Simulation summary

| formula | space group | system | functional | remark | result |
|---|---|---|---|---|---|
| AgKSc₂Te₄ | P2/m | - | PET-MAD-S 1.6 (machine-learned potential) | - | formation energy -1.16 eV per atom |
| Cl₄CuSb | P2/m | - | MACE-MPA-0+D3(BJ) (machine-learned potential) | - | volume 24.3 Å³ per atom |
| Ag₃Mn₂Pd₃ | I4mm | - | SevenNet-l3i5 (machine-learned potential) | - | shear modulus (Hill average) 34.96 GPa; Young's modulus (Hill average) 94.69 GPa; elastic constant C11 134.8 GPa; elastic constant C12 99.06 GPa; elastic constant C13 91.89 GPa; elastic constant C33 140.0 GPa |
| HfPtSe₈Sn₂ | C2/m | - | PBEsol | doubtful: the gap is so narrow that the bands may be crossed or inverted | calculated smallest direct gap 0.101 eV |
| Al₂Mo | I4/mmm | - | MACE-MPA-0 (machine-learned potential) | - | lowest optical phonon at the zone centre (negative if imaginary) 169.4 cm⁻¹ |
| ordered Sn₀.₅Si₀.₅O₂ | P3̄m1 | - | rigid-ion Morse (force field) | - | volume 22.3 Å³ per atom |
| AlLa₂NiO₆ | P4/mmm | (001) in-plane biaxial strain of -0.5% | PBEsol | - | lattice constant a 3.777 Å; lattice constant c 7.541 Å; density 7.092 g/cm³; mean distance to the nearest neighbour 2.035 Å; shortest distance from O to its first shell of neighbours 1.874 Å; longest distance from O to its first shell of neighbours 1.896 Å |
| Al₂O₆SnSr | P4/mmm | - | TPSS | - | calculated band gap 0.00 eV |